Computed values

We ran r2SCAN+rVV10 on one V atom on free-standing monolayer h-BN with a six-atom hole (one ring) (where it lands, in a periodic sheet of 66 atoms) and found that its highest occupied eigenvalue aligned to the electrostatic vacuum potential on the atom's side is -5.15 eV and its ε_LUMO relative to E_vac on the atom's side is -3.85 eV.

We ran r2SCAN+rVV10 on one zinc atom on an unsupported 1H-WSe2 monolayer with two neighbouring columns of selenium removed (adsorbed state, 77-atom supercell of the sheet) and found that its highest occupied eigenvalue aligned to the electrostatic vacuum potential on the atom's side is -5.25 eV and its ε_LUMO relative to E_vac on the atom's side is -4.51 eV.

We ran HSE06+rVV10 on r2SCAN+rVV10 geometries on one W atom on a substrate-free InSe single layer with an isolated Se vacancy in the uppermost Se plane (adsorbed from above, 63-atom sheet supercell) and found that its highest occupied eigenvalue aligned to the electrostatic vacuum potential on the atom's side is -5.72 eV and its ε_LUMO relative to E_vac on the atom's side is -4.43 eV.

We ran r2SCAN+rVV10 on one Li atom on free-standing pristine monolayer 1T-PtS2 (where it lands, in a periodic sheet of 48 atoms) (remark: the spin state depends on the k-mesh) and found that its highest occupied eigenvalue aligned to the electrostatic vacuum potential on the atom's side is -4.44 eV and its ε_LUMO relative to E_vac on the atom's side is -4.11 eV.

When one Ta atom on a perfect InSe monolayer without a substrate (adsorbed state, 64-atom supercell of the sheet) is calculated with HSE06+rVV10 on r2SCAN+rVV10 geometries, the highest occupied eigenvalue aligned to the electrostatic vacuum potential on the atom's side is -5.63 eV and the ε_LUMO relative to E_vac on the atom's side is -4.50 eV.

When single Mn atom on free-standing ML 1T-SnS2 with a top-bottom S vacancy pair at the shortest possible separation (adsorbed state, 46-atom supercell of the sheet) is calculated with HSE06+rVV10 on r2SCAN+rVV10 geometries, the highest occupied eigenvalue aligned to the electrostatic vacuum potential on the atom's side is -6.34 eV and the ε_LUMO relative to E_vac on the atom's side is -4.99 eV.

When single Ca atom on freestanding monolayer h-BN with one N vacancy (adsorbed from above, 71-atom sheet supercell) is calculated with HSE06+rVV10 on r2SCAN+rVV10 geometries, the highest occupied eigenvalue aligned to the electrostatic vacuum potential on the atom's side is -3.55 eV and the ε_LUMO relative to E_vac on the atom's side is -2.39 eV.

When single Pd atom on freestanding monolayer h-BN with a tetravacancy (one B and its three nearest neighbours missing) (adsorbed state, 68-atom supercell of the sheet) is calculated with r2SCAN+rVV10, the highest occupied eigenvalue aligned to the electrostatic vacuum potential on the atom's side is -4.76 eV and the ε_LUMO relative to E_vac on the atom's side is -2.05 eV.

When one Cu atom on defective free-standing monolayer 1H-MoS2 (a single V_S in the upper face) under 6% biaxial tension (adsorbed from above, 80-atom sheet supercell) is calculated with r2SCAN+rVV10, the highest occupied eigenvalue aligned to the electrostatic vacuum potential on the atom's side is -5.67 eV and the ε_LUMO relative to E_vac on the atom's side is -5.32 eV.

We ran HSE06+rVV10 on r2SCAN+rVV10 geometries on one Au atom on defective free-standing monolayer 1H-MoS2 (a single V_S in the upper face) under 6% biaxial tension (adsorbed from above, 80-atom sheet supercell) and found that its highest occupied eigenvalue aligned to the electrostatic vacuum potential on the atom's side is -6.00 eV and its ε_LUMO relative to E_vac on the atom's side is -5.17 eV.

When a single Ir adatom on free-standing pristine monolayer 1H-MoS2 under 4% biaxial tensile strain (adsorbed state, 81-atom supercell of the sheet) is calculated with r2SCAN+rVV10, the highest occupied eigenvalue aligned to the electrostatic vacuum potential on the atom's side is -5.62 eV and the ε_LUMO relative to E_vac on the atom's side is -5.29 eV.

When lone Ca atom on a substrate-free pristine 1T-PtSe2 single layer (adsorbed state, 48-atom supercell of the sheet) is calculated with r2SCAN+rVV10, the highest occupied eigenvalue aligned to the electrostatic vacuum potential on the atom's side is -4.18 eV and the ε_LUMO relative to E_vac on the atom's side is -3.65 eV.

We ran HSE06+rVV10 on r2SCAN+rVV10 geometries on Sb adatom on free-standing 1L 1H-MoSe2 with one top-face Se atom exchanged for O (adsorbed from above, 81-atom sheet supercell) and found that its highest occupied eigenvalue aligned to the electrostatic vacuum potential on the atom's side is -5.57 eV and its ε_LUMO relative to E_vac on the atom's side is -3.96 eV.

We ran r2SCAN+rVV10 on one Mn atom on free-standing pristine monolayer 1H-MoTe2 (where it lands, in a periodic sheet of 63 atoms) and found that its highest occupied eigenvalue aligned to the electrostatic vacuum potential on the atom's side is -3.95 eV and its ε_LUMO relative to E_vac on the atom's side is -3.79 eV.

We ran r2SCAN+rVV10 on one calcium atom on an unsupported 1H-phase MoS2 monolayer with one sulfur vacancy on the upper side (adsorbed from above, 80-atom sheet supercell) and found that its highest occupied eigenvalue aligned to the electrostatic vacuum potential on the atom's side is -4.91 eV and its ε_LUMO relative to E_vac on the atom's side is -4.08 eV.

We ran r2SCAN+rVV10 on lone Li adatom on a suspended h-BN sheet, one layer thick, with one SW defect (adsorbed from above, 72-atom sheet supercell) (remark: the atom heals the defect) and found that its highest occupied eigenvalue aligned to the electrostatic vacuum potential on the atom's side is -2.94 eV and its ε_LUMO relative to E_vac on the atom's side is -1.73 eV.

We ran HSE06+rVV10 on r2SCAN+rVV10 geometries on one W atom on free-standing monolayer 1H-WSe2 with two neighbouring Se vacancies in the upper face (where it lands from above, in a periodic sheet of 79 atoms) and found that its highest occupied eigenvalue aligned to the electrostatic vacuum potential on the atom's side is -5.01 eV and its ε_LUMO relative to E_vac on the atom's side is -3.86 eV.

When one Na atom on free-standing pristine monolayer h-BN (where it lands, in a periodic sheet of 72 atoms) is calculated with r2SCAN+rVV10, the highest occupied eigenvalue aligned to the electrostatic vacuum potential on the atom's side is -3.11 eV and the ε_LUMO relative to E_vac on the atom's side is -1.89 eV.

We ran r2SCAN+rVV10 on lone Mo adatom on a suspended h-BN sheet, one layer thick, with one SW defect (adsorbed from above, 72-atom sheet supercell) (remark: the atom heals the defect) and found that its highest occupied eigenvalue aligned to the electrostatic vacuum potential on the atom's side is -4.40 eV and its ε_LUMO relative to E_vac on the atom's side is -1.42 eV.

We ran r2SCAN+rVV10 on single Ga atom on unsupported 1H-phase WS2 monolayer with a W vacancy and three of the S atoms bonded to it also missing, cut from the upper face (adsorbed from above, 77-atom sheet supercell) and found that its highest occupied eigenvalue aligned to the electrostatic vacuum potential on the atom's side is -5.19 eV and its ε_LUMO relative to E_vac on the atom's side is -4.83 eV.

When one Ta atom on free-standing monolayer h-BN with an isolated B vacancy, rim-substituted by 3 O atoms (adsorbed state, 71-atom supercell of the sheet) is calculated with HSE06+rVV10 on r2SCAN+rVV10 geometries, the highest occupied eigenvalue aligned to the electrostatic vacuum potential on the atom's side is -3.93 eV and the ε_LUMO relative to E_vac on the atom's side is -2.02 eV.

When single molybdenum adatom on a suspended hexagonal SiO2 bilayer without defects (adsorbed state, 84-atom supercell of the sheet) is calculated with HSE06+rVV10 on r2SCAN+rVV10 geometries, the highest occupied eigenvalue aligned to the electrostatic vacuum potential on the atom's side is -4.65 eV and the ε_LUMO relative to E_vac on the atom's side is -2.45 eV.

When a single V adatom on suspended single-layer 1H-MoS2 in which one vertical S pair is replaced by O (adsorbed state, 81-atom supercell of the sheet) is calculated with HSE06+rVV10 on r2SCAN+rVV10 geometries, the highest occupied eigenvalue aligned to the electrostatic vacuum potential on the atom's side is -5.32 eV and the ε_LUMO relative to E_vac on the atom's side is -4.41 eV.

We ran HSE06+rVV10 on r2SCAN+rVV10 geometries on isolated Zn atom on substrate-free 1H-WS2 single layer with a through-thickness S divacancy, one S atom missing from each face at the same lateral site (adsorbed state, 79-atom supercell of the sheet) and found that its highest occupied eigenvalue aligned to the electrostatic vacuum potential on the atom's side is -5.93 eV and its ε_LUMO relative to E_vac on the atom's side is -4.38 eV.

We ran r2SCAN+rVV10 on one Sc atom on free-standing monolayer h-BN with a single N vacancy (where it lands from above, in a periodic sheet of 71 atoms) and found that its highest occupied eigenvalue aligned to the electrostatic vacuum potential on the atom's side is -3.58 eV and its ε_LUMO relative to E_vac on the atom's side is -2.29 eV.

When Fe/1T-HfSe2 monolayer with one upper-face Se monovacancy (one Fe atom, no substrate) (adsorbed from above, 47-atom sheet supercell) is calculated with r2SCAN+rVV10, the highest occupied eigenvalue aligned to the electrostatic vacuum potential on the atom's side is -5.01 eV and the ε_LUMO relative to E_vac on the atom's side is -4.77 eV.

We ran HSE06+rVV10 on r2SCAN+rVV10 geometries on one Zr adatom on free-standing monolayer h-BN with a four-atom hole (one N and its three neighbours) whose 6 rim atoms are replaced by O (adsorbed state, 68-atom supercell of the sheet) and found that its highest occupied eigenvalue aligned to the electrostatic vacuum potential on the atom's side is -2.00 eV and its ε_LUMO relative to E_vac on the atom's side is -1.55 eV.

When one Mg atom on free-standing monolayer 1T-HfS2 with one S vacancy in the upper face (where it lands from above, in a periodic sheet of 47 atoms) is calculated with r2SCAN+rVV10 (remark: the spin state depends on the k-mesh), the highest occupied eigenvalue aligned to the electrostatic vacuum potential on the atom's side is -4.68 eV and the ε_LUMO relative to E_vac on the atom's side is -4.59 eV.

When one calcium atom on an unsupported 1H-phase WS2 monolayer with one sulfur vacancy on the upper side (adsorbed from above, 80-atom sheet supercell) is calculated with r2SCAN+rVV10, the highest occupied eigenvalue aligned to the electrostatic vacuum potential on the atom's side is -4.55 eV and the ε_LUMO relative to E_vac on the atom's side is -3.79 eV.

When one Li atom on a perfect InSe monolayer without a substrate (adsorbed state, 64-atom supercell of the sheet) is calculated with r2SCAN+rVV10 (remark: the spin state depends on the k-mesh), the highest occupied eigenvalue aligned to the electrostatic vacuum potential on the atom's side is -3.92 eV and the ε_LUMO relative to E_vac on the atom's side is -3.86 eV.

We ran HSE06+rVV10 on r2SCAN+rVV10 geometries on single Cs atom on free-standing monolayer 1H-MoS2 with a V_MoS6 vacancy complex (one Mo and its six S neighbours missing) (adsorbed state, 74-atom supercell of the sheet) and found that its highest occupied eigenvalue aligned to the electrostatic vacuum potential on the atom's side is -5.26 eV and its ε_LUMO relative to E_vac on the atom's side is -4.52 eV.

When individual Re atom on a free-standing 1H-MoSe2 membrane with a single-atom Mo vacancy (adsorbed state, 80-atom supercell of the sheet) is calculated with HSE06+rVV10 on r2SCAN+rVV10 geometries, the highest occupied eigenvalue aligned to the electrostatic vacuum potential on the atom's side is -4.40 eV and the ε_LUMO relative to E_vac on the atom's side is -3.89 eV.